Computed values

## amorphous InGaZnO4, Zn atom (neighbours O at 1.92, 1.94, 1.96 and 2.15 Å; nearest metal In at 2.88 Å; 3.4 Å from the defect) at an O vacancy (charge +2; the missing O was bonded to 2 Ga and 1 Zn; nearest metals Zn at 1.8 Å, Ga at 2.2 Å, Ga at 2.3 Å, Zn at 2.9 Å and Zn at 3.4 Å)
LAK on r2SCAN geometries results
remark: such values missed their lab check; a learned potential made the glass
C_Q (e²qQ/h) of ⁶⁷Zn: 27.3 MHz
electric-field-gradient (EFG) asymmetry η: 0.32

## a-In–Ga–Zn–O with cation ratio In:Ga:Zn = 1:3:6, Zn atom (bonded to 4 O at 1.91 to 2.11 Å), defect-free, quenched sample 4
HSE06 on r2SCAN geometries results
remark: such values missed their lab check; a learned potential made the glass
C_Q (e²qQ/h) of ⁶⁷Zn: 36.1 MHz

## amorphous In-Ga-Zn oxide (In:Ga:Zn = 1:1:4), Zn atom (bonded to 4 O at 1.90 to 2.03 Å) (the higher in coupling of 2 such), defect-free, quenched sample 3
HSE06 on r2SCAN geometries results
remark: such values missed their lab check; a learned potential made the glass
C_Q (e²qQ/h) of ⁶⁷Zn: 19.9 MHz

## amorphous In-Zn oxide (In:Zn = 1:3), Zn atom (bonded to 4 O; 4.00 Å from the defect) at an O vacancy (charge 0; the missing O was bonded to 1 In and 3 Zn; nearest metals Zn at 1.4 Å, Zn at 1.8 Å, In at 2.0 Å, Zn at 2.5 Å and Zn at 3.1 Å)
r²SCAN results
remark: such values missed their lab check; a learned potential made the glass; the structure isn't a minimum in HSE06
C_Q (e²qQ/h) of ⁶⁷Zn: -12.4 MHz
electric-field-gradient (EFG) asymmetry η: 0.89

## a-In–Ga–Zn–O with cation ratio In:Ga:Zn = 3:1:2, Zn atom (bonded to 4 O at 1.91 to 2.05 Å), defect-free, quenched sample 7
LAK on r2SCAN geometries results
remark: such values missed their lab check; a learned potential made the glass
C_Q (e²qQ/h) of ⁶⁷Zn: 33.2 MHz

## a-In–Ga–Zn–O with cation ratio In:Ga:Zn = 1:3:2, Zn atom (bonded to 5 O at 1.94 to 2.25 Å), defect-free, quenched sample 1
LAK on r2SCAN geometries results
remark: such values missed their lab check; a learned potential made the glass
C_Q (e²qQ/h) of ⁶⁷Zn: -21.0 MHz

## amorphous indium-zinc oxide (1:1 In:Zn), Zn atom (bonded to 4 O; 2.97 Å from the defect) at an O vacancy holding one H (charge -1; as H on metal; the missing O was bonded to 3 In and 1 Zn; nearest metals In at 1.7 Å, In at 2.3 Å, In at 2.5 Å, In at 2.5 Å and Zn at 3.5 Å)
HSE06 on r2SCAN geometries results
remark: such values missed their lab check; a learned potential made the glass; it may ionize in a larger cell; metals trap two of the electrons, and in HSE06 such forms are almost never as stable as charge +1; the sign means little, as η is near 1
C_Q (e²qQ/h) of ⁶⁷Zn: -15.9 MHz

## amorphous Ga-Zn oxide (Ga:Zn = 1:1), Zn atom (neighbours O at 1.93, 1.94, 1.96 and 2.33 Å; nearest metal Zn at 2.89 Å; 2.58 Å from the defect) at interstitial H (charge +1; as a hydroxyl; nearest metals Ga at 2.4 Å, Ga at 2.6 Å, Zn at 2.6 Å, Zn at 2.6 Å and Zn at 2.6 Å)
HSE06 on r2SCAN geometries results
remark: such values missed their lab check; a learned potential made the glass; includes a lasting rearrangement of the glass
C_Q (e²qQ/h) of ⁶⁷Zn: 40.6 MHz
electric-field-gradient (EFG) asymmetry η: 0.36

## a-In–Ga–Zn–O with cation ratio In:Ga:Zn = 5:1:6, Zn atom (bonded to 4 O; 3.85 Å from the defect) at an O vacancy (charge 0; the missing O was bonded to 2 In and 2 Zn; nearest metals In at 1.6 Å, Zn at 1.8 Å, Zn at 2.1 Å, In at 2.3 Å and Ga at 3.7 Å)
LAK on r2SCAN geometries results
remark: such values missed their lab check; a learned potential made the glass; the sign means little, as η is near 1
C_Q (e²qQ/h) of ⁶⁷Zn: -19.9 MHz

## amorphous In-Ga-Zn oxide (In:Ga:Zn = 1:1:2), Zn atom (bonded to 4 O; 2.85 Å from the defect) at an O vacancy (charge 0; the missing O was bonded to 1 In and 2 Zn; nearest metals In at 1.8 Å, Zn at 1.8 Å, Zn at 2.2 Å, Zn at 2.8 Å and In at 3.4 Å)
r²SCAN results
remark: such values missed their lab check; a learned potential made the glass; the sign means little, as η is near 1
C_Q (e²qQ/h) of ⁶⁷Zn: 11.0 MHz
electric-field-gradient (EFG) asymmetry η: 0.97

## a-In–Ga–Zn–O with cation ratio In:Ga:Zn = 2:1:1, Zn atom (bonded to 3 O and 1 H; to 4 O without the defect; 1.85 Å from the defect) at an O vacancy holding one H (charge +1; as H on metal; the missing O was bonded to 1 Ga and 2 Zn; nearest metals Ga at 1.9 Å, Zn at 2.0 Å, Zn at 2.8 Å, Zn at 3.0 Å and Zn at 3.3 Å)
HSE06 on r2SCAN geometries results
remark: such values missed their lab check; a learned potential made the glass; the sign means little, as η is near 1
C_Q (e²qQ/h) of ⁶⁷Zn: -29.9 MHz

## a-In–Ga–Zn–O with cation ratio In:Ga:Zn = 2:1:2, Zn atom (bonded to 3 O and 1 H; to 4 O without the defect; 1.72 Å from the defect) at an O vacancy holding one H (charge +1; as H on metal; the missing O was bonded to 2 In and 2 Zn; nearest metals Zn at 1.8 Å, Zn at 1.9 Å, In at 2.2 Å, In at 2.6 Å and Ga at 3.4 Å)
HSE06 on r2SCAN geometries results
remark: such values missed their lab check; a learned potential made the glass
C_Q (e²qQ/h) of ⁶⁷Zn: -22.7 MHz

## amorphous gallium-zinc oxide (1:5 Ga:Zn), Zn atom (bonded to 5 O at 1.93 to 2.34 Å), defect-free, quenched sample 2
LAK on r2SCAN geometries results
remark: such values missed their lab check; a learned potential made the glass
C_Q (e²qQ/h) of ⁶⁷Zn: -31.5 MHz

## a-In–Ga–Zn–O with cation ratio In:Ga:Zn = 5:1:3, Zn atom (bonded to 4 O; 3.11 Å from the defect) at interstitial H (charge -1; as H on metal; nearest metals Zn at 1.7 Å, In at 2.0 Å, In at 3.0 Å, Zn at 3.1 Å and In at 3.5 Å)
HSE06 on r2SCAN geometries results
remark: such values missed their lab check; a learned potential made the glass; usually not the lowest form at this charge; the sign means little, as η is near 1
C_Q (e²qQ/h) of ⁶⁷Zn: -17.7 MHz

## amorphous In-Ga-Zn oxide (In:Ga:Zn = 3:1:1), Zn atom (bonded to 4 O at 1.94 to 2.11 Å), defect-free, quenched sample 4
LAK on r2SCAN geometries results
remark: such values missed their lab check; a learned potential made the glass
C_Q (e²qQ/h) of ⁶⁷Zn: 21.3 MHz

## amorphous indium-zinc oxide (2:1 In:Zn), Zn atom (with a share of the trapped electrons; neighbours O at 2.02, 2.04 and 2.11 Å; nearest metal In at 2.65 Å; 3.28 Å from the defect) at interstitial H (charge -1; as a hydroxyl; nearest metals In at 2.5 Å, Zn at 2.6 Å, In at 2.7 Å, In at 2.9 Å and In at 2.9 Å)
r²SCAN results
remark: such values missed their lab check; a learned potential made the glass; it may ionize in a larger cell; metals trap two of the electrons, and in HSE06 such forms are almost never as stable as charge +1; includes a lasting rearrangement of the glass; the sign means little, as η is near 1
C_Q (e²qQ/h) of ⁶⁷Zn: 13.8 MHz
electric-field-gradient (EFG) asymmetry η: 0.89

## amorphous In-Zn oxide (In:Zn = 1:2), Zn atom (bonded to 4 O at 1.91 to 2.02 Å) (the lower in coupling of 2 such), defect-free, quenched sample 1
r2SCAN with semicore states results
remark: such values missed their lab check; a learned potential made the glass; the sign means little, as η is near 1
C_Q (e²qQ/h) of ⁶⁷Zn: -17.4 MHz

## amorphous gallium-zinc oxide (5:1 Ga:Zn), Zn atom (with a share of the trapped electrons; neighbours O at 2.03, 2.03 and 2.04 Å; nearest metal Ga at 2.40 Å; 2.83 Å from the defect) at interstitial H (charge -1; as a hydroxyl; nearest metals Ga at 2.4 Å, Ga at 2.6 Å, Ga at 2.6 Å, Ga at 2.8 Å and Zn at 2.8 Å)
LAK on r2SCAN geometries results
remark: such values missed their lab check; a learned potential made the glass; it may ionize in a larger cell; metals trap two of the electrons, and in HSE06 such forms are almost never as stable as charge +1; includes a lasting rearrangement of the glass
C_Q (e²qQ/h) of ⁶⁷Zn: 17.7 MHz
electric-field-gradient (EFG) asymmetry η: 0.67

## amorphous gallium-zinc oxide (1:2 Ga:Zn), Zn atom (bonded to 4 O; 2.35 Å from the defect) at an O vacancy holding one H (charge -1; as H on metal; the missing O was bonded to 4 Zn; nearest metals Zn at 1.6 Å, Zn at 1.8 Å, Zn at 1.9 Å, Zn at 2.1 Å and Zn at 2.9 Å)
LAK on r2SCAN geometries results
remark: such values missed their lab check; a learned potential made the glass; it may ionize in a larger cell; metals trap two of the electrons, and in HSE06 such forms are almost never as stable as charge +1
C_Q (e²qQ/h) of ⁶⁷Zn: 30.1 MHz

## amorphous indium-zinc oxide (5:1 In:Zn), Zn atom (bonded to 4 O; 2.25 Å from the defect) at interstitial H (charge +1; as a hydroxyl; nearest metals Zn at 2.2 Å, In at 2.5 Å, In at 2.5 Å, Zn at 2.7 Å and In at 2.8 Å)
LAK on r2SCAN geometries results
remark: such values missed their lab check; a learned potential made the glass; the sign means little, as η is near 1
C_Q (e²qQ/h) of ⁶⁷Zn: -20.2 MHz

## amorphous Ga-Zn oxide (Ga:Zn = 2:1), Zn atom (bonded to 4 O; 2.76 Å from the defect) at interstitial H (charge -1; as H on metal; nearest metals Zn at 1.6 Å, Zn at 1.7 Å, Zn at 2.4 Å, Zn at 2.8 Å and Ga at 3.5 Å)
HSE06 on r2SCAN geometries results
remark: such values missed their lab check; a learned potential made the glass; usually not the lowest form at this charge; includes a lasting rearrangement of the glass
C_Q (e²qQ/h) of ⁶⁷Zn: -32.0 MHz